First-principles data

| Compound | System | Functional | Remark | Initial-state O 1s binding-energy shift (relative to its element's mean in the defect-free film) [eV] | Initial-state O 1s binding-energy shift (relative to the same atom without the defect) [eV] |
|---|---|---|---|---|---|
| InGaZnO₄ (amorphous) | O atom (bonded to 2 In, 1 Ga and 1 Zn; 2.58 Å from the defect) at an O vacancy holding one H (charge +1; as H on metal; the missing O was bonded to 2 In and 2 Zn; nearest metals In at 2.0 Å, Zn at 2.2 Å, Zn at 2.2 Å, In at 2.6 Å and Zn at 3.2 Å) | r²SCAN | not checked against measurements; a learned potential made the glass; without the cell's charged background, about 0.2 eV higher per unit of positive charge; with the core hole its sign may differ | 0.67 | 0.34 |
| amorphous In-Ga-Zn oxide (In:Ga:Zn = 2:1:2) | O atom (bonded to 2 In, 1 Ga and 1 Zn; 3.74 Å from the defect) at an O vacancy holding one H (charge +1; as H on metal; the missing O was bonded to 1 In and 2 Ga; nearest metals Ga at 2.1 Å, Ga at 2.4 Å, In at 2.7 Å, Zn at 3.2 Å and Zn at 3.2 Å) | r²SCAN | not checked against measurements; a learned potential made the glass; without the cell's charged background, about 0.2 eV higher per unit of positive charge; with the core hole its sign may differ | 0.27 | 0.14 |